Calculated properties

Within LAK on r²SCAN geometries, an O atom (of a hydroxyl; neighbours In at 2.27 Å (which has 5 O), In at 2.31 Å (6 O), In at 2.31 Å (5 O); H at 0.997 Å; 1.0 Å from the defect) at interstitial H (charge -1; as a hydroxyl; nearest metals In at 2.6 Å, In at 2.6 Å, Ga at 2.7 Å, Ga at 2.8 Å and In at 2.8 Å) in low-density a-InGaZnO4 model with ρ = 5.24 g·cm⁻³ (remark: such values missed their lab check; a learned potential made the glass; metals trap two of the electrons, and in HSE06 such forms are almost never as stable as charge +1) is found to have a C_Q(¹⁷O) of -4.29 MHz and a quadrupolar asymmetry parameter ηQ of 0.55.
Substitutional C on the O site in wurtzite ZnO in P6_3mc (charge 0, spin 1, about C1 symmetry, nucleus: Zn with 3 O at 1.95 to 1.99 Å and 1 C at 2.04 Å, 2.04 Å from the atom with the most spin) was studied in HSE06 hybrid DFT (remark: the isotropic part lacks core polarization), where its principal component of A(⁶⁷Zn) with the smallest absolute value equals 24.2 MHz, its ⁶⁷Zn principal hyperfine coupling constant (intermediate in magnitude) equals 25.6 MHz and its ⁶⁷Zn HFC tensor eigenvalue of greatest magnitude equals 42.5 MHz.